Calculated properties

## a-In–Ga–Zn–O with cation ratio In:Ga:Zn = 5:1:6, Zn atom (bonded to 4 O; to 5 O without the defect; 2.78 Å from the defect) at an O vacancy holding one H (charge -1; as H on metal; the missing O was bonded to 3 In and 1 Zn; nearest metals Zn at 1.7 Å, In at 1.9 Å, In at 2.7 Å, Zn at 3.1 Å and In at 3.2 Å)
HSE06 on r2SCAN geometries results
remark: such values missed their lab check; a learned potential made the glass; metals trap two of the electrons, and in HSE06 such forms are almost never as stable as charge +1
quadrupole coupling C_Q of ⁶⁷Zn: 49.6 MHz

## germanium dangling bond with three silicon neighbors near the interface between SiO<sub>2</sub> and relaxed Si<sub>0.75</sub>Ge<sub>0.25</sub>(001), 0.5 Å into the Si0.75Ge0.25 from interface 2, total charge 0, reaction: Ge• + H2O → Ge-OH + H
r2SCAN meta-GGA results
remark: one path at one site in one model; the released atom ends up bonded, not free; an end point may not be fully relaxed; not checked against measurements
energy of the initial state relative to the neutral dangling bond alone and H2O in the gas: -0.24 eV
energy of the transition state relative to the neutral dangling bond alone and H2O in the gas: 1.54 eV